DFT results

BePa2Pt4Si3 in P-4m2 by r²SCAN → real part of the relative permittivity at 633 nm -0.11, imaginary part of the relative permittivity at 633 nm 26
C18H12Lu2O14 in P-1 by r2SCAN+rVV10 → single-crystal elastic constant C45 -4.1 GPa, single-crystal elastic constant C46 0.7 GPa, single-crystal elastic constant C56 -1.2 GPa
Chevrel-phase MgMo3Se4 in P-1 by r²SCAN → average Bader volume per Mg atom 6.2 Å^3, average Bader volume per Mo atom 14.3 Å^3, average Bader volume per Se atom 29.5 Å^3
Zr2IrGe2 in C2/m by r²SCAN → zirconium 4d density of states at the Fermi energy per eV per zirconium atom 0.79, iridium 5d density of states at the Fermi energy per eV per iridium atom 0.47, germanium 4s density of states at the Fermi energy per eV per germanium atom 0.014, germanium 4p density of states at the Fermi energy per eV per germanium atom 0.16
C2H3N3O4SZn in P-1 by r2SCAN with spin–orbit coupling → r2SCAN-calculated gap including spin-orbit effects 5.07 eV
BiCCaLa2 in P4/mmm by r2SCAN+rVV10 → average Bader volume per Ca atom 15.1 Å^3, average Bader volume per La atom 25.1 Å^3, average Bader volume per C atom 20.1 Å^3, average Bader volume per Bi atom 50.8 Å^3
Cs2HfAt6 in Fm-3m by HSE06 → theoretical min. direct gap 2.57 eV, theoretical band gap with SOC 1.84 eV, theoretical direct band gap with SOC 1.84 eV
CeNiSb2 in P21/m by r²SCAN → average partial charge on cerium by Bader partitioning 1.49 e, average partial charge on nickel by Bader partitioning -0.35 e, average partial charge on antimony by Bader partitioning -0.57 e